Bi4SbS7 [Cm], (001) surface; r2SCAN+rVV10; E_ads of intact CO2 with the calculation's own functional -0.32 eV